* CH$_3$CH$_2$O adsorbed on Ir(111) with an Cl precoverage of 7.8 nm⁻², 1.03 nm² cell: RPBE//rev-vdW-DF2 (remark: the same calculation in rev-vdW-DF2 missed its lab check on clean surfaces; the layer rearranges into a higher form than its reference, and a lower one may exist; the search may have missed a lower arrangement of the layer) reaction energy to form it from the gases CH$_4$, H$_2$O and H$_2$ 3.42 eV, adsorption energy relative to that on the clean surface (positive = destabilized) 0.78 eV
* vacant Si site near the SiO$_2$/Si(001) interface (structural model 3), 0.5 Å into the Si from interface 1, at a site bonded to 4 Si, Fermi level at the VBM of Si, against Si: r2SCAN meta-GGA (remark: one site in one model; not checked against measurements) E$_{form}$(q = -1) 2.25 eV
* Rh(cyclo[CCHCHCHCH]) adsorbed on Si-terminated MnP-type RhSi(011) (axes b < a < c) precovered with 15.2 Si per nm², 1.58 nm² cell: optB88-vdW//rev-vdW-DF2 (remark: the same calculation in rev-vdW-DF2 missed its lab check on clean surfaces; the surface itself rearranges; an adsorbed state may be short-lived) formation energy relative to Rh(s), CH$_4$(g) and H$_2$(g) 4.17 eV, adsorption energy relative to that on the clean surface (positive = destabilized) -0.94 eV
* interstitial H near the interface of HfO2/SiO2 on Si(001), 1.3 Å into the amorphous HfO2 from interface 3, the second interface of SiO2 with HfO2, bonded to 1 O at charge +1, bonded to 2 Hf at charge -1, Fermi level at the VBM of Si, against H2 molecules: HISS (remark: one site in one model; not checked against measurements) E$_{form}$(q = +1) -0.48 eV
* Zr(CH3NCH2)(N(CH3)2) adsorbed on Al-terminated D023-ZrAl3(110): RPBE//rev-vdW-DF2 (remark: the same calculation in rev-vdW-DF2 missed its lab check) energy of formation from Zr(s), CH$_4$(g), NH$_3$(g) and H$_2$(g) 3.36 eV
* hydrogen adatom on Al-terminated Al$_3$Ta(110) bearing 17.2 preadsorbed hydrogen atoms per square nanometre, 1.4 nm² cell: optB88-vdW//rev-vdW-DF2 (remark: the same calculation in rev-vdW-DF2 missed its lab check on clean surfaces; the surface itself rearranges; the search may have missed a lower arrangement of the layer; may include a further rebuilding of the surface) formation energy E$_f$ with respect to gaseous H$_2$ -0.31 eV, adsorption energy relative to that on the clean surface (positive = destabilized) -0.36 eV
* an O vacancy holding one H in amorphous Ga-Sn oxide (Ga:Sn = 1:1), mean over sites, Fermi level at the conduction band minimum, against ½O2 and ½H2: HSE06 (relaxed in HSE06) (remark: a learned potential made the glass; not checked against measurements) E$_{form}$, charge state +1 3.32 eV
* SiF$_3$ on the Si-terminated ZrSi$_2$(021) surface (axes c < a < b): r2SCAN+rVV10//rev-vdW-DF2 (remark: the same calculation in rev-vdW-DF2 missed its lab check) reaction energy to form it from the gases HF, SiH$_4$ and H$_2$ -5.09 eV
* CHCHNH$_2$ on Al-terminated NiAl(100): rev-vdW-DF2 (remark: this method missed its lab check) reaction energy to form it from the gases CH$_4$, NH$_3$ and H$_2$ 0.51 eV
* CH$_3$CC adsorbed on the Al/Cu-terminated (101) surface of θ-CuAl$_2$: r2SCAN+rVV10//rev-vdW-DF2 (remark: the same calculation in rev-vdW-DF2 missed its lab check) formation energy ΔE$_f$ with respect to gaseous CH$_4$ and H$_2$ 4.19 eV
* V_O in a-In-Sn-O (In:Sn = 9:1), mean over sites, Fermi level at the conduction band minimum, against ½O2: HSE06 (relaxed in HSE06) (remark: a learned potential made the glass; not checked against measurements; some of its traps are shallow in r2SCAN, and may ionise in a larger cell; at some sites another trap is over 1 eV lower) E$_{form}$, charge state 0 3.58 eV
* CH$_3$CHI adsorbed on CH$_3$-precovered Ru(0001) with 5.9 CH$_3$ per nm², 1.02 nm² cell: r2SCAN+rVV10//rev-vdW-DF2 (remark: the same calculation in rev-vdW-DF2 missed its lab check on clean surfaces; an adsorbed state may be short-lived) reaction energy to form it from the gases CH$_4$, HI and H$_2$ 1.20 eV, adsorption energy relative to that on the clean surface (positive = destabilized) -0.73 eV
* SiHI$_2$ on the CH$_3$O-modified TaSi$_2$(10$\bar{1}$2) slab (silicon termination, initial CH$_3$O surface density 7.9 per nm²), 1.53 nm² cell: RPBE//rev-vdW-DF2 (remark: the same calculation in rev-vdW-DF2 missed its lab check on clean surfaces; the surface itself rearranges; the layer rearranges into a lower form than its reference; the search may have missed a lower arrangement of the layer; may include a further rebuilding of the surface) reaction energy to form it from the gases HI, SiH$_4$ and H$_2$ 0.55 eV
* RuSi (ruthenium monosilicide) (Pm$\bar{3}$m), neutral vacant Si site, rich limits set by the pure elements or spontaneous vacancies, ignoring other compounds: r2SCAN meta-GGA (remark: not checked against measurements) formation energy under Ru-rich conditions 0.00 eV, formation energy under Si-rich conditions 0.27 eV
* Ti(CH3CH(CH3)O)3 adsorbed on Si/Ti-terminated C54-TiSi2(131) (axes a < b < c): optB88-vdW//rev-vdW-DF2 (remark: the same calculation in rev-vdW-DF2 missed its lab check) energy of formation from Ti(s), CH$_4$(g), H$_2$O(g) and H$_2$(g) -1.58 eV
* cyclo[CCHCHCHCH] adsorbed on Si-terminated IrSi(011) (axes b < a < c) precovered with 15.3 Si per nm², 1.57 nm² cell: r2SCAN+rVV10//rev-vdW-DF2 (remark: the same calculation in rev-vdW-DF2 missed its lab check on clean surfaces; the surface itself rearranges; an adsorbed state may be short-lived; the layer is metastable) formation energy ΔE$_f$ with respect to gaseous CH$_4$ and H$_2$ 5.83 eV, adsorption energy relative to that on the clean surface (positive = destabilized) -0.19 eV
* a Ge vacancy near the interface of SiO2 on relaxed Si0.25Ge0.75(001), 4.7 Å into the Si0.25Ge0.75 from interface 2, at a site bonded to 3 Ge + 1 Si, Fermi level at the VBM of Si0.25Ge0.75, against Ge: HSE06 hybrid DFT (remark: one site in one model; includes a wider rearrangement of the stack; not checked against measurements) E$_{form}$(q = 0) 3.24 eV
* C2 on the Al/Cu-terminated η2-CuAl(001) surface, with a the longest and b the shortest cell axis: rev-vdW-DF2 (remark: this method missed its lab check) formation energy ΔE$_f$ with respect to gaseous CH$_4$ and H$_2$ 4.08 eV
* Hf(HCl)(NH2)Cp2Cl adsorbed on Hf/N-terminated HfN(100): rev-vdW-DF2 (remark: this method missed its lab check; an adsorbate's ring lies on the surface, and has nearly left its metal; some starts fell apart, so it may be short-lived) reaction energy of formation from solid hafnium and the gases CH$_4$, HCl, NH$_3$ and H$_2$ 4.66 eV
* SiH$_3$SiHSiH$_3$(ads) on NbSi$_2$(10$\bar{1}$2) with Si termination and a precoverage of 13.7 Si/nm², 1.53 nm² cell: rev-vdW-DF2 (remark: this method missed its lab check on clean surfaces; the layer has a lower arrangement that the search missed) formation energy ΔE$_f$ with respect to gaseous SiH$_4$ and H$_2$ -0.96 eV
* an O vacancy near the interface of amorphous HfO2 on amorphous Al2O3, 4.1 Å into the amorphous HfO2 from interface 1, at a site bonded to 3 Hf, Fermi level at the VBM of amorphous HfO2, against O2 molecules: r2SCAN meta-GGA (remark: one site in one model; not checked against measurements) E$_{form}$(q = +1) 4.31 eV, E$_{form}$(q = 0) 7.10 eV, E$_{form}$(q = -1) 11.22 eV, E$_{form}$(q = -2) 15.53 eV
* atomic hydrogen on the silicon-terminated (112) face of tetragonal WSi$_2$ precovered with fluorine at 7.2 atoms/nm², 1.24 nm² cell: rev-vdW-DF2 (remark: this method missed its lab check on clean surfaces; the surface itself rearranges; may include a further rebuilding of the surface) formation energy E$_f$ with respect to gaseous H$_2$ -0.30 eV, adsorption energy relative to that on the clean surface (positive = destabilized) 0.28 eV
* SiH$_3$SiH$_2$* on acac-precovered CoSi(100) (mixed Co–Si termination, 2.6 acac ligands/nm²), 1.56 nm² cell, acac: acetylacetonate: RPBE//rev-vdW-DF2 (remark: the same calculation in rev-vdW-DF2 missed its lab check on clean surfaces) formation energy ΔE$_f$ with respect to gaseous SiH$_4$ and H$_2$ -0.08 eV
* interstitial H near the interface of amorphous Al2O3 on monolayer WSe2, 0.4 Å into the monolayer WSe2 from interface 2, bonded to 1 O at charge +1, bonded to 2 Al at charge -1, Fermi level at the VBM of monolayer WSe2, against H2 molecules: HSE06+D3(BJ) (remark: one site in one model; its depth differs with its charge; not checked against measurements) E$_{form}$(q = +1) -0.66 eV, E$_{form}$(q = -1) 1.93 eV
* V_Si near the Al$_2$O$_3$/Si(001) interface, 8.6 Å into the Si from interface 2, the lower (001) face of Si against Al2O3, at a site bonded to 4 Si, Fermi level at the VBM of Si, against Si: HSE06 hybrid DFT (remark: one site in one model; not checked against measurements) E$_{form}$(q = +1) 4.07 eV, E$_{form}$(q = -1) 4.93 eV
* MoBr surface species on tetragonal MoSi$_2$(110) with Mo and Si in the outermost layer: rev-vdW-DF2 (remark: this method missed its lab check) formation energy relative to Mo(s), HBr(g) and H$_2$(g) -0.35 eV
* a C vacancy near the interface of SiO2 on 4H-SiC(1-100), 0.2 Å into the 4H-SiC from interface 1, at a site bonded to 1 O + 3 Si, Fermi level at the VBM of 4H-SiC, against graphite: HISS (remark: one site in one model; the defect moves or rebonds away from this site; not checked against measurements) E$_{form}$(q = +2) -3.82 eV
* atomic Rh adsorbed on Al/Rh-terminated RhAl(110) precovered with 4.0 Al(CH3) per nm², 1.01 nm² cell: RPBE//rev-vdW-DF2 (remark: the same calculation in rev-vdW-DF2 missed its lab check on clean surfaces) E$_f$ vs. bulk Rh -0.62 eV, adsorption energy relative to that on the clean surface (positive = destabilized) -1.38 eV
* Al vacancy in the near-interface region of Si$_3$N$_4$ on polar-face Al$_{0.25}$Ga$_{0.75}$N, 5.8 Å into the Al0.25Ga0.75N from interface 1, the metal face, (0001), of Al0.25Ga0.75N against Si3N4, at a site bonded to 4 N, Fermi level at the VBM of Al0.25Ga0.75N, against fcc Al: HSE06 hybrid DFT (remark: one site in one model; a hybrid's energy for a metal is a doubtful reference; not checked against measurements) E$_{form}$(q = 0) 9.69 eV, E$_{form}$(q = -1) 11.19 eV, E$_{form}$(q = -2) 13.07 eV, E$_{form}$(q = -3) 15.40 eV
* Ge on Si's site near the interface of SiO2 on Si0.75Ge0.25(001) strained to Si, 1.6 Å into the amorphous SiO2 from interface 2, at a site bonded to 4 O, Fermi level at the VBM of Si0.75Ge0.25, against Ge and Si: HSE06 hybrid DFT (remark: one site in one model; not checked against measurements) E$_{form}$(q = 0) 3.73 eV
* Si on Ga's site near the interface of Si3N4 on the polar faces of GaN, 1.5 Å into the GaN from interface 2, the N face, (000-1), of GaN against Si3N4, at a site bonded to 4 N, Fermi level at the VBM of GaN, against Si and α-Ga: HSE06 hybrid DFT (remark: one site in one model; a hybrid's energy for a metal is a doubtful reference; not checked against measurements) E$_{form}$(q = +1) -3.65 eV, E$_{form}$(q = -1) 5.49 eV
* O_i near the a-HfO$_2$/a-SiO$_2$ interface, 1.0 Å into the amorphous HfO2 from interface 2, bonded to 2 Hf + 1 O at charge +2, bonded to 2 Hf + 1 Si at charge -2, Fermi level at the VBM of amorphous HfO2, against O2 molecules: HISS (remark: one site in one model; the defect moves or rebonds away from this site; not checked against measurements) E$_{form}$(q = 0) 0.45 eV, E$_{form}$(q = -1) 3.68 eV